Simulation summary

At the r2SCAN level, an In atom (neighbours O at 2.03, 2.08, 2.10 and 2.44 Å; H at 1.78 Å; nearest metal Zn at 2.90 Å; 1.78 Å from the defect) at an O vacancy holding one H (charge +1; as H on metal; the missing O was bonded to 1 In, 1 Ga and 1 Zn; nearest metals Zn at 1.8 Å, Ga at 2.2 Å, In at 2.2 Å, Ga at 3.2 Å and Zn at 3.7 Å) in amorphous InGaZnO4 of low density (4.75 g/cm³) (remark: such values missed their lab check, which had only other elements; a learned potential made the glass) shows a quadrupole coupling C_Q of ¹¹⁵In of -233 MHz and a field-gradient asymmetry η of 0.52. According to RPBE, sulfur impurity at the CSL Σ9 (221)[1$\bar{1}$0] symmetric tilt boundary in fcc copper (one solute atom per 0.77 nm²) (remark: the same calculation in r2SCAN missed its lab check) has a segregation energy from a substitutional site in bulk Cu (negative if bound) (most stable site) of -0.60 eV. At the ωB97M(2)//PBE0-D3(BJ) level, the gas-phase reaction TaF4(NHtBu) → TaF4(NH2) + Me2C=CH2 (remark: not checked against measurements) shows an activation enthalpy at 298 K (one step) of 232.8 kJ/mol. At the rev-vdW-DF2//r2SCAN+rVV10 level, the reaction [C2H3O2]* + HfCp(OMe)3 → OMe* + [C2H3O2]Hf(C5H5)(OMe)2 (HfCp(OMe)3 = (cyclopentadienyl)trimethoxohafnium) at a full inhibitor layer of acetic acid (bound by AcOH + OH* → C2H3O2* + H2O; 3.4 per nm²) on amorphous SiO2 with 4.1 OH per nm² (1.45 nm² cell) (remark: not checked against measurements; one patch of a glass that a learned potential made; the slab has a lower form) shows a transition-state energy (relative to the separated reactants) of 0.15 eV, an activation barrier (from the adsorbed state) of 0.80 eV, a reaction energy (from the separated reactants to the adsorbed products) of -1.16 eV and a reaction energy (from the separated reactants to the separated products) of -0.37 eV. At the r2SCAN+rVV10 level, the reaction O-H* + HBpin → O-B(pin)* + H2 (HBpin = pinacolborane) on amorphous Al$_2$O$_3$ with 7.2 OH per 100 Å² of surface (1.11 nm² cell) (remark: this method missed its lab check on barriers; a higher saddle may lie on the way; one patch of a glass that a learned potential made; other bonds change too; the slab has a lower form) shows a transition-state energy (relative to the separated reactants) of -0.49 eV. At the PBEsol on HSE06 geometries level, Al on Si's site in 4H-SiC (P63mc) (4H polytype, charge 0, spin 1/2, on the hexagonal site of Si, about C1 symmetry) (remark: the cell is far too small for this state; sensitive to the k-mesh) shows a net spin on all the Al atoms of 0.01 electrons, a net spin on all the C atoms of 0.91 electrons and a net spin on all the Si atoms of 0.08 electrons. At the PBE0-D3(BJ)//ωB97X-D3(BJ) level, gaseous NbO(NH2)⁻ (quartet, anion of: amidooxoniobium) (remark: the doublet is spin-contaminated, so the true gap may differ much; a ground state's spin is unsure) shows an electronic energy of the doublet relative to the quartet of 0.17 eV. According to r2SCAN+rVV10, the band of the rock of CH3 bonded to Si (mixed with the wag of SiH2 bonded to C and Ge; the lower in wavenumber of 2 such; one mode per cell) at the reacting site after the step SiH3CH3(g) → SiH2CH3* + H* (at neighbouring atoms of two dimers in one row (bare Si and bare Ge)) on bare Si(001) slab with the (2×1) reconstruction (2.4 nm² cell) (remark: the product may have lower forms) has a share of the named motion in the band of 55 %. At the optB88-vdW//r2SCAN+rVV10 level, an inhibitor layer of hexafluoroacetylacetone (enol) (bound by Hhfac → C5HO2F6* + ½ H2) on bare Mo(110) slab (1.54 nm² cell) (remark: r2SCAN+rVV10 missed its lab check on layers' densities and losses) shows a reaction energy per added molecule (from 0 to 0.7 per nm²) of -3.94 eV, a reaction energy per added molecule (from 0.7 to 1.3 per nm²) of -3.97 eV, a reaction energy per added molecule (from 1.3 to 2 per nm²) of -3.54 eV, a reaction energy per added molecule (from 2 to 2.6 per nm²) of -2.66 eV and a reaction energy per added molecule (from 2.6 to 3.3 per nm²) of 1.68 eV. According to TASK on r2SCAN geometries, heavily doped InAs (F-43m) with 3.12% substitution of As by S ([S] = 5.6×10²⁰ cm⁻³) (periodic array of neutral dopants, at the undoped r2SCAN+rVV10 lattice, no spin-orbit coupling) (remark: the same calculation in HSE06 missed its lab check) has a calculated change in the band gap on doping (between the host-like band edges) of -0.033 eV. At the BEEF-vdW on rev-vdW-DF2 geometries level, an ordered monolayer of the phosphonic acid C12H27O3P (R-PO(OH)2 → RPO3H* + H*, R = dodecyl, H* on a surface anion) on bare rutile TiO2(110) (2.61 molecules per nm², 1 per cell) (remark: not checked against measurements; sensitive to the slab's thickness) shows a reaction energy per molecule (from the uncoated surface and the gas, negative if favourable) of -2.69 eV. At the ωB97M-V//ωB97X-D3(BJ) level, cleavage of free ZrCl$_3$I⁺ into ZrCl$_3$ and I with the charge retained on the I fragment (remark: not checked against measurements; includes a large, rough spin-orbit shift) shows a dissociation energy at 0 K of 3.79 eV.